Simulation summary

compound, symmetry, method, formation energy [eV/atom]
Hf8Ga2SiGe, P422, PBEsol, -0.60